Computed values

wurtzite GaN with Ca on 4.17% of the cation sites and Zr on 4.17% of the cation sites, stress-free, one quasi-random Ga44Ca2Zr2N48 cell | DFT-r2SCAN (remark: the same calculation in r2SCAN+rVV10 missed its lab check) | optical permittivity perpendicular to c 5.54 | optical permittivity along c 5.71